Sc3P (Pnma), (201) surface / r2SCAN meta-GGA / work function 3.05 eV
orthorhombic TaCoSi(013) surface (Pnma), no spin / DFT (PBEsol) / work function 4.53 eV
orthorhombic PaNi₂OsBe₂(201) surface (Cmmm), no spin / r2SCAN meta-GGA / work function 4.11 eV
HfNi2Si2 (I4/mmm), (116) surface, no spin / DFT (PBEsol) / work function 4.35 eV
trigonal Zn₂Cr₇SbSe₂S₆(0001) surface (P-31m) / r2SCAN meta-GGA / work function 4.46 eV
orthorhombic Co₃Ni(102) surface (Pmma) / r2SCAN meta-GGA / work function 4.80 eV
Sc6Al2O (Fm-3m), (311) surface / r2SCAN meta-GGA / work function 3.31 eV
triclinic NbW₉(01-1) surface (P-1) / r2SCAN meta-GGA / work function 4.01 eV
Sr7In3O2 (Cmmm), (041) surface / r2SCAN meta-GGA / work function 2.50 eV
orthorhombic Lu₂Zr₄Ga₃N₃(010) surface (Cmcm) / r2SCAN meta-GGA / work function 3.55 eV
Zr3W2GaC4 (P63/mmc), (10-10) surface / r2SCAN meta-GGA / work function 3.61 eV
hexagonal zirconium mononitride(10-12) surface (P6₃/mmc) / r2SCAN meta-GGA / work function 3.55 eV [experiment: ZrN (Fm-3m): work function 3.9 eV]
cubic Zr₆Al₂O(110) surface (Fm-3m) / r2SCAN meta-GGA / work function 3.35 eV
tetragonal Co₂Rh₂Be₃Si(111) surface (P-4m2), no spin / r2SCAN meta-GGA / work function 4.54 eV
orthorhombic Cr₅B₆(111) surface (Cmmm) / r2SCAN meta-GGA / work function 5.08 eV
tetragonal ErPt₆Ga(112) surface (P4/mmm) / r2SCAN meta-GGA / work function 4.79 eV
trigonal V₄N(01-13) surface (P3₁21) / r2SCAN meta-GGA / work function 4.06 eV
Ti3P (P42/n), (111) surface / r2SCAN meta-GGA / work function 3.76 eV
cubic Ti₆IrGa(321) surface (Pm-3) / DFT (PBEsol) / work function 3.73 eV
hexagonal Y₃Ni₂IrAl₃(10-10) surface (P-62m), no spin / r2SCAN meta-GGA / work function 3.01 eV
tetragonal Zr₅Te₄(120) surface (I4/m) / r2SCAN meta-GGA / work function 3.53 eV
orthorhombic V₅B₆(111) surface (Cmmm) / r2SCAN meta-GGA / work function 4.66 eV
TaW3 (Fm-3m), (211) surface / r2SCAN meta-GGA / work function 4.18 eV
Hf6CoSb2 (P-62m), (10-10) surface, no spin / r2SCAN meta-GGA / work function 4.10 eV